Calculated properties

B2Al8P2SbAs7 (Pm) was studied in HSE (remark: doubtful: it includes the strain energy of another functional's geometry), where its ΔH_mix relative to BAl4PSb4 (R3m) and BAl4PAs4 (R3m) equals 30.43 meV/atom.